Computed values

At the r²SCAN+rVV10 level, Ru$_2$CaO$_6$ [#162] shows a rigidity modulus of 50 GPa and a Young's modulus E of 132 GPa.

At the DFT (r2SCAN) level, GaSc$_2$Cu$_3$O$_6$ [#193] shows a rigidity modulus of 52 GPa and a Young's modulus E of 140 GPa.

According to DFT (r2SCAN), L12 Pt$_3$Lu [#221] has a rigidity modulus of 87 GPa and a Young's modulus E of 227 GPa.

At the DFT (r2SCAN) level, GaVB [#63] shows a rigidity modulus of 110 GPa and a Young's modulus E of 276 GPa.